First-principles data

| Formula | System | Functional | Remark | Si-29 contact hyperfine constant [MHz] | Axial spin-dipolar term b of the ²⁹Si A-tensor (A∥ = a_iso + 2b) [MHz] |
|---|---|---|---|---|---|
| silicon | As–vacancy pair (E center), charge 0, spin 1/2, about Cs symmetry, nucleus: Si with 3 Si at 2.36 to 2.49 Å, 3.66 Å from the atom with the most spin, mean of 2 alike | DD-PBE0 on HSE06 geometries | the isotropic part lacks core polarization | -29.0 | -1.92 |